| crystal | space group | method | remark | highest-frequency Γ mode without LO–TO splitting [cm^-1] |
|---|---|---|---|---|
| tetragonal Mg5Au4Ge | P4/mmm, no. 123 | MACE-MPA-0 (machine-learned potential) | without LO-TO splitting | 249 |
| Sn5S6 | C2/m | MACE-MPA-0 (machine-learned potential) | without LO-TO splitting | 246 |
| tetragonal Ta2MoMn | P4/mmm, no. 123 | PBEsol | without LO-TO splitting | 276 |
| tetragonal Cs2PbCl2At2 | I4/mmm, no. 139 | PET-MAD-S 1.6 (machine-learned potential) | without LO-TO splitting | 125 |
| BaCa2Au2 | I4/mmm | SevenNet-0 (machine-learned potential) | without LO-TO splitting | 170 |
| orthorhombic VCu3O6 | Cmc21, no. 36 | PET-OMat-S (machine-learned potential) | without LO-TO splitting | 867 |
| orthorhombic CoAsO4 | Imma, no. 74 | PBEsol | without LO-TO splitting | 681 |
| tetragonal Ca3MgIn4 | P4/mmm, no. 123 | PBEsol | without LO-TO splitting | 188 |
| hexagonal TiMnGaC | P63mc, no. 186 | r2SCAN | doubtful; without LO-TO splitting | 637 |
| orthorhombic Pd3Cu2In | Cmmm, no. 65 | PBEsol | without LO-TO splitting | 224 |
| Fe4PdNi7 | P-1 | PET-OMat-S (machine-learned potential) | without LO-TO splitting | 280 |
| Ni3Cu2Al3 | P-1 | PBEsol | without LO-TO splitting | 375 |
| trigonal W2MoSiC4 | P3m1, no. 156 | PBEsol | without LO-TO splitting | 777 |
| tetragonal Y2PtAl | P4/mmm, no. 123 | PBEsol | without LO-TO splitting | 236 |
| rhombohedral Hf2ZrNbN3 | R3m, no. 160 | PBEsol | without LO-TO splitting | 581 |
| hexagonal Ni3In2 | P63/mmc, no. 194 | PBEsol | without LO-TO splitting | 261 |
| Mg6Pd5Sn | Immm | PET-OMAD-S (machine-learned potential) | doubtful: it relaxed to a cell whose proportions differ from the given one's by over 8%; without LO-TO splitting | 301 |
| tetragonal La5CS4 | I4/m, no. 87 | PBEsol | without LO-TO splitting | 303 |
| tetragonal Sc2AgGa | P4/mmm, no. 123 | PET-OMAD-S (machine-learned potential) | without LO-TO splitting | 212 |
| tetragonal Au2In | I4/mcm, no. 140 | PBEsol | without LO-TO splitting | 174 |
| orthorhombic Sc5ZrRu6 | Immm, no. 71 | PET-OMAD-S (machine-learned potential) | without LO-TO splitting | 277 |
| CaZn2AlSi | Imm2 | PBEsol | without LO-TO splitting | 370 |
| RuIrO4 | I41md | SevenNet-0 (machine-learned potential) | without LO-TO splitting | 632 |
| trigonal CaPdSeO6 | P312, no. 149 | MACE-MPA-0 (machine-learned potential) | without LO-TO splitting | 617 |